MoPAs in C2/m, No. 12, Te_P defect, on 1 of 12 sublattice sites; AM05 (remark: doubtful: it includes the strain energy of another functional's geometry); ΔE_sub 1.78 eV
Co3NiAs3S5 in R3, No. 146, Zn_Co defect, on 1 of 6 sublattice sites; HSE06; ΔE_sub 0.20 eV
In2AlP3 in Pm, Zn substituting for Al (site 2 of 2), 1 in 4; HSE06; ΔE_sub 1.79 eV
Ta4AlSi in I422, Mo substituting for Ta, 1 in 16; HSE06; ΔE_sub 0.57 eV
Sc2CS in P63/mmc, No. 194, Sb_S defect, on 1 of 8 sublattice sites; HSE06; ΔE_sub 4.53 eV
Si in P21/m, No. 11, P_Si defect (site 6 of 9), on 1 of 36 sublattice sites; AM05 (remark: doubtful: it includes the strain energy of another functional's geometry); ΔE_sub 0.15 eV
Mn2Fe5Co in I4/mmm, No. 139, Al_Co defect, on 1 of 4 sublattice sites; r2SCAN; ΔE_sub -0.44 eV
Cd5ZnS4Te2 in P3m1, Se substituting for Te (site 2 of 2), 1 in 8; r2SCAN; ΔE_sub -0.65 eV
IrCo5Al6 in C2/m, Cu substituting for Co (site 1 of 3), 1 in 15; HSE06 (remark: doubtful: it includes the strain energy of another functional's geometry); ΔE_sub 1.17 eV
A15 Mo3Sn in Pm-3n, Ga substituting for Mo, 1 in 24; PET-OMAD-S (machine-learned potential); ΔE_sub 0.86 eV
MnRhCoGe in F-43m, Pd substituting for Rh, 1 in 8; r2SCAN; ΔE_sub 0.45 eV
tetragonal BaO2 in I4/mmm, No. 139, Si_O defect, on 1 of 16 sublattice sites; r2SCAN+rVV10; ΔE_sub 4.34 eV
TiIr4Zn2Ga in P4/mmm, Hf substituting for Ti, 1 in 4; r2SCAN+SOC (remark: doubtful: it includes the strain energy of another functional's geometry); ΔE_sub 0.01 eV
gamma-CuTi-type TiAg, Au_Ti defect, on 1 of 16 sublattice sites; vdW-DF2 (remark: doubtful: it includes the strain energy of another functional's geometry); ΔE_sub 0.34 eV
KNa2PO3S in Cm, Se substituting for S, 1 in 4; SevenNet-0+D3(BJ) (machine-learned potential); ΔE_sub 0.61 eV
CoCuIn3 in P3m1, No. 156, Sn_In defect (next to 3 Co and 3 Cu), on 1 of 18 sublattice sites; r2SCAN+rVV10; ΔE_sub 0.07 eV